{"formula": "Cs2CuAuCl2Br4", "sg": "No. 139", "xc": "GGA-PBEsol", "hole mass (harmonic mean over directions) [m_e]": 0.271, "shear modulus (Hill average) [GPa]": 7.91, "Young's modulus (Hill average) [GPa]": 20.41, "elastic constant C11 [GPa]": 30.21, "elastic constant C12 [GPa]": 17.87}
{"formula": "RbCuC2", "sg": "P42/mmc", "case": "substitutional K on the Rb site, substituted fraction x = 1/8", "xc": "N12", "remark": "doubtful: it includes the strain energy of another functional's geometry", "substitution energy [eV]": 0.04}
{"formula": "TiNb14Al", "sg": "No. 123", "case": "V_Nb^{0} defect (site 4 of 5), 32-atom cell", "xc": "GGA-PBEsol", "density of states within about 0.4 eV of the Fermi level [states/eV per atom]": 1.076}
{"formula": "(10-10)-oriented CoIn6Bi2 surface", "sg": "No. 189", "case": "20.7 Å film", "xc": "DFT-LDA", "remark": "doubtful", "density of states within about 0.2 eV of the Fermi level [states/eV per atom]": 0.539}
{"formula": "chalcopyrite cadmium silicon phosphide", "case": "Ti_Cd defect, 1 in 10", "xc": "r2SCAN meta-GGA", "substitution energy [eV]": -0.18}
{"formula": "In4AsSb3", "sg": "C2/m", "xc": "GGA-PBEsol", "remark": "without LO-TO splitting", "highest zone-center phonon [cm⁻¹]": 140}
{"formula": "(001)-oriented PtPd8Sn2 surface", "sg": "No. 71", "case": "11.8 Å film", "xc": "HSE06 hybrid DFT", "remark": "doubtful: it includes the strain energy of another functional's geometry", "surface energy [J/m²]": 1.40}
{"formula": "(11-20)-oriented Ti4Ru surface", "sg": "No. 166", "case": "8.8 Å film", "xc": "HSE06 hybrid DFT", "work function [eV]": 4.35}